Simulation summary

Calculations on HfSSe(Se-Hf-S)/HfS₂ on sliding AbC AbC → AbC BcA, HfSSe on top and its atoms listed from the bottom (anion positions in capital letters, lowest plane first, strained to remove the lattice mismatch) with r²SCAN+rVV10 (remark: not checked against measurements) yield an Eb in AbC AbC stacking of 17.38 meV/Å², a ΔE_slide out of AbC AbC stacking of 24.89 meV per unit cell, a sliding barrier per area out of AbC AbC stacking of 2.150 meV/Å², an interlayer sliding barrier out of the AbC BcA stacking of 4.67 meV per unit cell and a peak interlayer shear stress out of AbC AbC stacking of 427 MPa.

Calculations on the bilayer of one GaSe-type InTe layer on one polar α-In₂Se₃-type Ga₂Se₃ layer (√3×√3 on 2×2 cells, rotated by 30°, the polar layer strained to fit, the polar layer's dipole away from GaSe-type InTe, which lies on its sixfold side) with optB86b-vdW (remark: not checked against measurements; sensitive to the choice of valence shells) yield an interlayer binding energy Eb of 16.25 meV/Å² and a perpendicular distance between facing atomic planes of neighbouring layers of 3.500 Å.

Calculations on a bilayer of WSiGeN4 (N-Si-N-W-N-Ge-N from the bottom) on WSiGeN4 (N-Ge-N-W-N-Si-N from the bottom) sliding from AbBcBbA BcCaCcB to AbBcBbA CaAbAaC stacking (atomic planes listed from the bottom, A/B/C for anions and a/b/c for cations) with rev-vdW-DF2 (remark: not checked against measurements; this method probably binds layers somewhat too strongly) yield an interlayer binding energy Eb of 23.58 meV/Å², a sliding energy barrier of 13.34 meV per unit cell and a sliding energy barrier per unit area of 1.760 meV/Å².

Calculations on a bilayer of α-In2Se3-type Al2Te3 (fourfold side down) on α-In2Se3-type Al2Te3 (fourfold side up) sliding from AcBbA BaAcB to AcBbA CbBaC stacking (atomic planes listed from the bottom, A/B/C for anions and a/b/c for cations) with optB86b-vdW (remark: not checked against measurements; sensitive to the choice of valence shells) yield an interlayer binding energy (in AcBbA CbBaC stacking) of 18.81 meV/Å² and a peak interlayer shear stress (out of AcBbA CbBaC stacking) of 323 MPa.

With rev-vdW-DF2, we obtain for a 5-layer stack of BN in Ab Ca Ab Bc Ca stacking (sites lettered from the bottom, anions in capitals) (remark: not checked against measurements; this method probably binds layers somewhat too strongly) a layer-layer binding energy per vdW interface of 21.32 meV/Å².

With r²SCAN+rVV10, we obtain for HfSSe on ZrS₂ with the S plane at the interface (S-Hf-Se upward), sliding from AbC AcB to AbC BaC stacking (anion positions in capital letters, lowest plane first, strained to remove the lattice mismatch) (remark: not checked against measurements) an Eb (AbC AcB stacking) of 16.09 meV/Å², a sliding energy barrier from AbC AcB stacking of 12.67 meV per unit cell, an interlayer sliding barrier per area (AbC AcB start) of 1.079 meV/Å², a sliding energy barrier from AbC BaC stacking of 11.58 meV per unit cell and an interlayer shear strength τs out of AbC AcB stacking of 252 MPa.

With rev-vdW-DF2, we obtain for a bilayer of SnSSe (S-Sn-Se from the bottom) on SnSSe (Se-Sn-S from the bottom) sliding from AcB CbA to AcB AcB stacking (atomic planes listed from the bottom, A/B/C for anions and a/b/c for cations) (remark: not checked against measurements; sensitive to the choice of valence shells) an interlayer binding energy (in AcB AcB stacking) of 17.88 meV/Å², a sliding barrier (out of AcB AcB stacking) of 36.24 meV per unit cell, a sliding barrier per area (out of AcB AcB stacking) of 2.963 meV/Å², a sliding barrier (out of AcB CbA stacking) of 8.66 meV per unit cell and a peak interlayer shear stress (out of AcB AcB stacking) of 572 MPa.

With r²SCAN+rVV10, we obtain for a 5-layer stack of H-MoTe2 in AbA BcB CaC BcB AbA stacking (atomic planes listed from the bottom, A/B/C for anions and a/b/c for cations) (remark: not checked against measurements) a layer-layer binding energy per vdW interface of 21.65 meV/Å², an electrostatic potential step Δφ across the slab (vacuum above minus below) of 0.0 mV and a 2D polarization Pz (+z upward, normal to the layers) of 0.000 pC/m.

With rev-vdW-DF2, we obtain for a bilayer of GaSe-type GaInS2 (S-Ga-In-S from the bottom) on SnS2 sliding from AbC AbbA to AbC BccB stacking (sites lettered from the bottom, anions in capitals, strained to a common lattice) (remark: not checked against measurements; this method probably binds layers somewhat too strongly) an interlayer binding energy (in AbC AbbA stacking) of 16.47 meV/Å², a ΔEs per unit cell, starting from AbC AbbA stacking of 19.34 meV per unit cell, a sliding energy barrier per unit area out of AbC AbbA stacking of 1.627 meV/Å² and a sliding barrier out of AbC BccB stacking of 15.60 meV per unit cell.

With DFT-LDA, we obtain for a bilayer of BiTeBr (Te-Bi-Br from the bottom) sliding from AbC AbC to AbC BcA stacking (atomic planes listed from the bottom, A/B/C for anions and a/b/c for cations) (remark: not checked against measurements; the LDA lacks long-range dispersion) an Eb in AbC AbC stacking of 10.63 meV/Å².

Calculations on a vertical heterostructure of one SnSe₂ monolayer on one polar α-In₂Se₃-type In₂S₃ monolayer ((1×1)/(1×1) heterostructure, polar layer lattice-matched by strain and polarized away from the SnSe₂ on its six-coordinate side) with rev-vdW-DF2 (remark: not checked against measurements; sensitive to the choice of valence shells) yield an interlayer binding energy Eb of 17.69 meV/Å² and a perpendicular distance between facing atomic planes of neighbouring layers of 2.900 Å.

With r²SCAN+rVV10, we obtain for a bilayer of PtSSe (Se-Pt-S from the bottom) on H-MoTe2 sliding from AbA BaC to AbA CbA stacking (sites lettered from the bottom, anions in capitals, strained to a common lattice) (remark: not checked against measurements) an areal interlayer binding energy with AbA BaC stacking order of 20.09 meV/Å², a sliding energy barrier from AbA BaC stacking of 27.47 meV per unit cell, an E_barrier/area for interlayer sliding from AbA BaC of 2.488 meV/Å², a sliding barrier (out of AbA CbA stacking) of 6.52 meV per unit cell and a max. interlayer shear stress (initial stacking AbA BaC) of 494 MPa.